Calculated properties

In2Al5P7 (I-4m2) was studied in rMS-RPBEl, where its hole mass (harmonic mean over directions) equals 0.367 m_e.
CsRbZn2P2 (P-3m1) was studied in vdW-DF3-opt2, where its hole mass (harmonic mean over directions) equals 0.169 m_e.
Within r2SCAN+rVV10, LaLuInF7 (Amm2) (remark: doubtful) is found to have a hole mass (harmonic mean over directions) of 4.341 m_e.
Within AK13, LiCaScF6 (P-6) (remark: doubtful) is found to have a hole mass (harmonic mean over directions) of 6.437 m_e.
InScO3 (R32) was studied in DFT-LDA, where its hole mass (harmonic mean over directions) equals 1.409 m_e.
Within DFT (PBEsol), Cs2LaBiSe4 (P2/m) is found to have a hole mass (harmonic mean over directions) of 0.511 m_e, a shear modulus (Hill average) of 18.53 GPa, a Young's modulus (Hill average) of 47.21 GPa, a Poisson's ratio (Hill average) of 0.274 and a longitudinal speed of sound in a polycrystal of 3.237 km/s.
Within TASK, MgHgZn2Se4 (P-4m2) is found to have a hole mass (harmonic mean over directions) of 0.425 m_e.
Within DFT (r2SCAN), Ti2Pt2TlSb (I-42d) is found to have a hole mass (harmonic mean over directions) of 0.658 m_e.
Ca4O4Br3Cl (Cm) was studied in rVV10 (remark: doubtful), where its hole mass (harmonic mean over directions) equals 1.187 m_e.
Be6S5O (P31m) was studied in DFT (r2SCAN), where its hole mass (harmonic mean over directions) equals 0.592 m_e, its highest zone-centre vibration of the computed cell equals 672.3 cm⁻¹ and its energy of mixing from BeO and BeS in the P63mc structure equals 106.2 meV/atom.
MgY2Te4 (R-3m) was studied in r2SCAN+rVV10+SOC, where its hole mass (harmonic mean over directions) equals 0.581 m_e.
BaPBiO6 (P312) was studied in DFT (r2SCAN) (remark: doubtful), where its hole mass (harmonic mean over directions) equals 5.013 m_e.
CsRb3Sb2F10 (Amm2) was studied in DFT (PBEsol) (remark: doubtful), where its hole mass (harmonic mean over directions) equals 6.264 m_e.
TlZrS2Cl (P21/m) was studied in DFT (r2SCAN) (remark: doubtful), where its hole mass (harmonic mean over directions) equals 0.705 m_e.
Within DFT-LDA, ZnTl2Cl2 (I4/mmm) (remark: doubtful) is found to have a hole mass (harmonic mean over directions) of 2.059 m_e.
Mg2Cd3Se3Te2 (R3m) was studied in PBEsol+D3(BJ), where its hole mass (harmonic mean over directions) equals 0.262 m_e.
Within HISS+SOC, Sr3Be3SbAs2H3 (R3) is found to have a hole mass (harmonic mean over directions) of 0.569 m_e, a shear modulus (Hill average) of 49.05 GPa, a Young's modulus (Hill average) of 115.7 GPa, a highest zone-centre vibration of the computed cell of 1507 cm⁻¹, an energy of mixing from SrBeAsH and SrBeSbH in the P3m1 structure of 8.502 meV/atom and a Poisson's ratio (Hill average) of 0.179.
magnesium metasilicate (MgSiO3) (P21/m) was studied in mTASK (remark: doubtful), where its hole mass (harmonic mean over directions) equals 5.071 m_e.
SrPdBr6 (R-3m) was studied in DFT (r2SCAN), where its hole mass (harmonic mean over directions) equals 2.005 m_e.
K2H2Se (C2/c) was studied in r2SCAN+SOC (remark: doubtful), where its hole mass (harmonic mean over directions) equals 3.433 m_e.